Computed values

Q: What does HSE06 ΔSCF on r2SCAN geometries give for interstitial H in bixbyite scandium oxide (charge +1, atom: Sc with 6 O at 2.06 to 2.20 Å and 1 H at 2.15 Å, 2.1 Å from the defect) (remark: such values missed their lab check, which had only other elements)?
A: The ΔEB(Sc 2p) relative to the same site in the perfect lattice is 0.28 eV and the Sc 2p core-level shift with respect to the site-averaged pristine bulk value is 0.25 eV.